amorphous InGaZnO4 (cooled at 270 K/ps), O atom (bonded to 1 In, 1 Ga and 2 Zn at 1.84 to 2.20 Å), defect-free, quenched sample 2
functional: LAK on r2SCAN geometries
remark: such values missed their lab check; a learned potential made the glass
quadrupole coupling C_Q of ¹⁷O: -2.92 MHz